DFT results

## monoclinic HfO2 (P21/c), Os on Hf's site, charge +2, spin 1, about C1 symmetry, nucleus: Os with 7 O at 1.88 to 2.09 Å, part of the defect and with the most spin
r²SCAN on HSE06 geometries results
Voronoi atomic spin population ρ: 1.269 electrons

## oxygen vacancy near the a-La2O3/a-SiO2 interface, at a depth of 0.1 Å in amorphous SiO2 from interface 2, with 2 La and 1 Si nearest neighbors
DFT-HSE06 results
remark: one site in one model
integrated spin density in charge state 0: 0.00 μB
shortest Si-La internuclear distance across the vacancy with the defect in charge state 0: 3.29 angstrom

## amorphous InGaZnO4, reaction Ga-O + H2O → Ga-OH + H-O of one molecule with one Ga-O bond, at one 1.91 Å bond picked for a low transition state, with the attacked Ga bonded to 5 O, and the leaving O to 2 Ga and 1 In at angles of 104° and 105° to the bond
r²SCAN on r²SCAN+rVV10 geometries results
remark: barely checked against measurements; a learned potential made the glass; other bonds change too; probably about 0.2 eV too low, to judge by coupled cluster on molecules; the search is unsure in glasses with a metal; includes the molecule's move from another atom, where it may react more easily; a higher saddle may lie on the way
transition-state energy above the molecule's lowest state beside the bond: 0.87 eV

## the product complex of the gas-phase ligand exchange MnCp2 + AlCl3 → MnCpCl + AlCpCl2, sextet
ωB97X-V results
manganese–carbon distance for the bond that the reaction cleaves: 5.01 angstrom
Mayer bond order (MBO) of the Mn–C bond cleaved during the reaction: 0.00
aluminum–chlorine distance for the bond that the reaction cleaves: 2.26 angstrom
Mayer bond order (MBO) of the Al–Cl bond cleaved during the reaction: 0.76
Mn–Cl separation for the bond created by the reaction: 2.57 angstrom
Mayer bond order (MBO) of the Mn–Cl bond created during the reaction: 0.37

## Al0.67Sc0.33N in the flat-layer P6_3/mmc-type hexagonal structure (planarity imposed), 16.7% of cation sites occupied by Y, on a wurtzite-phase (0001) template at +1% epitaxial strain, single quasirandom Al24Sc16Y8N48 supercell
DFT-r2SCAN results
remark: not checked against measurements
unit-cell edge length a: 3.438 angstrom
unit-cell parameter c: 4.618 angstrom

## amorphous Ga-Zn-O with Ga:Zn = 1:5, Ga atom (with a share of the trapped electrons; neighbours O at 1.87, 1.89 and 1.89 Å; nearest metal Zn at 2.41 Å; 1.49 Å from the defect) at an O vacancy with one H 2.3 Å away (charge -1; as H on metal; the missing O was bonded to 1 Ga and 3 Zn; the metals nearest to the vacant site are Zn at 1.3 Å, Ga at 1.5 Å, Zn at 2.0 Å, Zn at 2.4 Å and Zn at 3.5 Å)
LAK ΔSCF on r²SCAN geometries results
remark: not checked against measurements; a learned potential made the glass; metals trap two of the electrons, and in HSE06 such forms are almost never as stable as charge +1; without the cell's charged background, about 0.2 eV higher per unit of positive charge
XPS chemical shift ΔEb of the Ga 2p level relative to its mean in the defect-free film: -0.77 eV

## initially bare Ag(111), after adsorbing 6.9 H per nm², 0.86 nm² cell
r²SCAN+rVV10 results
remark: from a provisional projection
average back-bond ICOHP to Ag before surface modification (bonds that stay intact, surface Ag that receives 2 added H): -0.62 eV
⟨ICOHP⟩ of intact Ag–Ag backbonds, after modification, surface Ag with 2 added H: -0.53 eV

## SiO2/Si0.5Ge0.5(001) system with the in-plane lattice parameter fixed to that of Si, O atom (bonded to 2 Si at 1.64 to 1.66 Å with an angle of 161°; 2.6 Å from the defect's centre; 2.9 Å into the amorphous SiO2 from the interface) at an O vacancy (charge 0; 2.2 Å into the amorphous SiO2 from the interface) in a stack
PBEsol ΔSCF on HSE06 geometries results
remark: atoms' shifts narrowly missed their lab check; one small model of the interface; the alloy is an ordered stand-in
O 1s core-level shift relative to the same atom in the defect-free structure: -0.32 eV
O 1s initial-state shift referenced to the same atom without the defect: -0.02 eV
ΔEB^final(O 1s), screening term only, vs. the same atom without the defect: -0.30 eV

## (2×1)-reconstructed Si(100) surface with each dimer atom capped by one F, C atom (bonded to 3 H and N; C-N 1.47 Å; one of 3 alike) of intact adsorbed HfCp(NMe2)3, at a coverage of 0.85/nm²
r²SCAN ΔSCF on r²SCAN+rVV10 geometries results
remark: its lab check passed, but had no case like this; partly dissociated, with a bond stretched by over 18%; at best metastable, as a reacted form is lower
C 1s binding energy (referenced to the vacuum level of the adsorbate-free surface, calibrated to one measured line): 291.31 eV

## wurtzite GaN, nickel at an interstitial site (Ni(i)), charge 0, atom: Ga with 3 N at 1.87 to 2.27 Å and 1 Ni at 2.08 Å, 2.1 Å from the defect
r²SCAN ΔSCF results
remark: such values missed their lab check, which had only other elements
Ga 2p core-level binding energy shift from the defect-free crystal: 0.05 eV
Ga 2p initial-state CLS vs. defect-free bulk: 0.38 eV
final-state relaxation contribution to the Ga 2p BE shift from the perfect-lattice value: -0.33 eV

## amorphous oxide with a metal composition of In:Ga:Zn = 2:1:3, O atom (bonded to 1 In and 2 Zn at 1.87 to 2.05 Å), quenched, defect-free, sample ID 7
LAK on r²SCAN geometries results
remark: such values missed their lab check; a learned potential made the glass
C_Q(¹⁷O): 5.21 MHz

## CHCHCHCHC adsorbed on Al/Cu-terminated η2-CuAl(001) (axes b < c < a)
RPBE//rev-vdW-DF2 results
remark: the same calculation in rev-vdW-DF2 missed its lab check
ΔEf [CH4(g)/H2(g) reference]: 7.37 eV